{"compound": "Zn3In2Se6", "space_group": "R3", "method": "PBEsol+D3", "calculated energy band gap [eV]": 0.82}
{"compound": "Mo2NbRu2Cu", "space_group": "P4mm", "method": "BEEF-vdW", "E_f [eV/atom]": 0.09}
{"compound": "ZrSnS2Se2", "space_group": "Cm", "method": "DFT (LDA)", "remark": "doubtful: it includes the strain energy of another functional's geometry", "E_f [eV/atom]": -0.89}
{"compound": "SrBaO4", "space_group": "C2/m", "method": "DFT-r2SCAN", "ρ [g/cm³]": 5.244, "mean NN distance [Å]": 1.867, "unit-cell edge length a [Å]": 7.740, "lattice parameter b [Å]": 3.655, "unit-cell edge length c [Å]": 7.370, "conventional unit cell angle β [deg]": 118.6}
{"compound": "Ag6In", "space_group": "C2/m", "system": "lattice fixed to that of Ag6Al", "method": "DFT-PBEsol", "minimum optical phonon frequency ω_min at the Γ point (imaginary modes negative) [cm-1]": 81.68}
{"compound": "ScIn2AlN4", "space_group": "R-3m", "system": "+2.4% biaxial strain in the (0001) plane", "method": "DFT-PBEsol", "cell volume per atom [Å^3/atom]": 11.5}
{"compound": "HfMnPtRh", "space_group": "F-43m", "method": "DFT-PBEsol", "DOS near EF (about ±0.2 eV) [states/eV per atom]": 0.789, "average band velocity magnitude at EF [10⁵ m/s]": 4.475, "spin polarization around the Fermi energy [%]": -18.91, "maximum local spin moment [Bohr magnetons]": 3.886}
{"compound": "HgAg2SiS4", "space_group": "I-42m", "method": "DFT-PBEsol", "cell volume per atom [Å^3/atom]": 21.7}